[DFT (r2SCAN)] intermetallic Sc6PtCu5 (space group Cmmm), (0 1 0) facet, 20.5 Å film: density of states N(E) averaged over approximately EF ± 0.2 eV = 0.704 states/eV per atom
[DFT (r2SCAN)] Pt2Si3 (space group P63/mmc), (10-10) surface, 13.5 Å film: density of states N(E) averaged over approximately EF ± 0.2 eV = 0.387 states/eV per atom
[v2-sregTM] intermetallic ZrTiCu, (110) slab, about 9 Å thick, with Au for the outermost Cu: density of states N(E) averaged over approximately EF ± 0.2 eV = 0.949 states/eV per atom, degree of spin polarisation around EF = 6.15 %, max. atomic spin moment ms = 0.752 Bohr magnetons
[DFT (PBEsol)] VB3 (space group C2/m), (001) surface, 11.0 Å film: density of states N(E) averaged over approximately EF ± 0.2 eV = 0.470 states/eV per atom
[DFT (r2SCAN)] magnesium ruthenium germanide MgRu2Ge2 (space group I4/mmm), (1 0 0) facet, 6.3 Å film: density of states N(E) averaged over approximately EF ± 0.2 eV = 0.462 states/eV per atom
[DFT (r2SCAN)] intermetallic TiCo2Al, (100) slab, about 9 Å thick (on the ordered crystal's own axes) (remark: doubtful: the cells may be in different spin or electronic states, so their differences needn't come from the stated change): density of states N(E) averaged over approximately EF ± 0.2 eV = 0.935 states/eV per atom
[hybrid DFT (HSE06)] Hf3Co2NiSi3 (space group P3m1): density of states N(E) averaged over approximately EF ± 0.2 eV = 0.171 states/eV per atom
[r2SCAN+SOC] Ti3TaIn2 (space group P4/mmm), (110) surface, 7.0 Å film: density of states N(E) averaged over approximately EF ± 0.2 eV = 1.280 states/eV per atom
[BEEF-vdW] intermetallic MgHf2In3 (space group Cmmm): density of states N(E) averaged over approximately EF ± 0.2 eV = 0.385 states/eV per atom
[optB88-vdW] lanthanum nickel ruthenium germanide LaNiRuGe2 (space group I-4m2): density of states N(E) averaged over approximately EF ± 0.2 eV = 0.615 states/eV per atom
[hybrid DFT (HSE06)] intermetallic Sc3AgIn2 (space group P-3m1), (10-10) facet, 8.5 Å film: density of states N(E) averaged over approximately EF ± 0.2 eV = 0.612 states/eV per atom
[WC] gold tin antimonide AuSnSb2 (space group Cmmm): density of states N(E) averaged over approximately EF ± 0.2 eV = 0.465 states/eV per atom, average band velocity magnitude at EF = 9.163 10⁵ m/s